Relaxed structures from a DFT study of the recoil ejection of ZnCl from the surface of initially bare wurtzite ZnO(10-10), then modified (O replaced by 2 Cl: 4.5 per nm²); 2 Zn-Cl and 1 Cl-Zn bonds to the surface and whose Zn lies 1.23 Å below the highest atom

They can include metastable forms, forms that only their symmetry keeps from distorting, and reference structures, such as a clean host or a free molecule. Many lattices were held, and may come from another functional. Learned potentials proposed many of the starting structures, and made any amorphous part.

A slab (12 Cl, 58 O and 64 Zn atoms), relaxed in r2SCAN with the first 64 atoms held:
134
Lattice="12.9027 0 0 0 10.3924 0 0 0 26.5" pbc="T T F"
O 1.611 1.972 2
O 4.837 1.972 2
O 8.062 1.972 2
O 11.288 1.972 2
O 1.611 7.168 2
O 4.837 7.168 2
O 8.062 7.168 2
O 11.288 7.168 2
Zn 1.607 0.163 2.344
Zn 4.833 0.163 2.344
Zn 8.059 0.163 2.344
Zn 11.284 0.163 2.344
Zn 1.607 5.359 2.344
Zn 4.833 5.359 2.344
Zn 8.059 5.359 2.344
Zn 11.284 5.359 2.344
Zn 3.224 2.578 2.815
Zn 6.45 2.578 2.815
Zn 9.675 2.578 2.815
Zn 12.901 2.578 2.815
Zn 3.224 7.774 2.815
Zn 6.45 7.774 2.815
Zn 9.675 7.774 2.815
Zn 12.901 7.774 2.815
O 3.22 4.541 2.964
O 6.446 4.541 2.964
O 9.671 4.541 2.964
O 12.897 4.541 2.964
O 3.22 9.737 2.964
O 6.446 9.737 2.964
O 9.671 9.737 2.964
O 12.897 9.737 2.964
O 0.003 1.941 4.765
O 3.228 1.941 4.765
O 6.454 1.941 4.765
O 9.68 1.941 4.765
O 0.003 7.137 4.765
O 3.228 7.137 4.765
O 6.454 7.137 4.765
O 9.68 7.137 4.765
Zn -0.001 5.179 4.878
Zn 3.225 5.179 4.878
Zn 6.45 5.179 4.878
Zn 9.676 5.179 4.878
Zn -0.001 10.376 4.878
Zn 3.225 10.376 4.878
Zn 6.45 10.376 4.878
Zn 9.676 10.376 4.878
Zn 1.616 2.556 5.675
Zn 4.841 2.556 5.675
Zn 8.067 2.556 5.675
Zn 11.293 2.556 5.675
Zn 1.616 7.752 5.675
Zn 4.841 7.752 5.675
Zn 8.067 7.752 5.675
Zn 11.293 7.752 5.675
O 1.612 4.53 5.758
O 4.838 4.53 5.758
O 8.064 4.53 5.758
O 11.289 4.53 5.758
O 1.612 9.726 5.758
O 4.838 9.726 5.758
O 8.064 9.726 5.758
O 11.289 9.726 5.758
O 1.627 1.914 7.584
O 4.821 1.945 7.582
O 8.059 1.932 7.572
O 11.291 1.926 7.557
Zn 8.071 5.127 7.643
O 1.649 7.145 7.562
O 4.831 7.113 7.588
O 8.066 7.11 7.569
O 11.298 7.117 7.556
Zn 1.597 10.332 7.644
Zn 4.829 10.373 7.627
Zn 11.29 10.352 7.625
Zn 4.828 5.121 7.656
Zn 11.298 5.137 7.667
Zn 1.612 5.172 7.679
Zn 8.065 10.362 7.664
Zn 0.002 2.575 8.51
Zn 6.445 2.557 8.497
Zn 9.691 2.563 8.499
Zn 6.452 7.707 8.483
Zn 9.689 7.696 8.489
Zn 3.221 7.785 8.493
Zn 3.215 2.499 8.593
O 0.008 4.526 8.568
O 3.238 4.5 8.617
O 6.453 4.531 8.606
O 9.662 4.534 8.609
Zn 12.9 7.692 8.59
O 6.437 9.691 8.594
O 9.672 9.682 8.589
O 12.876 9.702 8.57
O 3.24 9.756 8.625
O 6.392 1.829 10.33
O 9.736 1.79 10.31
O 0.176 7.042 10.338
O 12.895 1.892 10.366
Zn 6.345 10.222 10.445
Zn 9.782 10.202 10.444
Zn 0.074 10.336 10.419
O 3.175 1.917 10.515
Zn 6.513 4.943 10.527
Zn 3.234 4.971 10.523
Zn 12.811 5.184 10.528
Zn 3.03 10.289 10.526
Zn 9.741 4.95 10.579
Cl 6.586 7.224 10.716
Cl 9.863 7.251 10.724
Cl 3.347 7.25 10.781
Zn 8.086 2.22 11.215
Zn 11.283 2.477 11.348
Zn 4.849 2.387 11.415
Zn 1.512 2.491 11.423
O 8.087 4.193 11.393
O 11.338 4.349 11.381
O 1.612 4.466 11.391
O 4.87 4.391 11.465
O 1.517 9.746 11.489
Zn 1.002 7.957 11.744
Cl 8.048 10.108 11.994
Cl 4.741 10.034 12.057
Cl 11.361 10.06 12.086
Zn 8.175 4.097 13.344
Zn 1.415 4.816 13.279
Zn 5.134 4.726 13.361
Cl 6.013 2.521 13.607
Cl 0.891 2.589 13.677
Cl 9.703 2.56 13.658
Cl 0.463 6.833 13.677
Cl 7.022 5.802 14.183
Cl 3.347 5.16 14.59
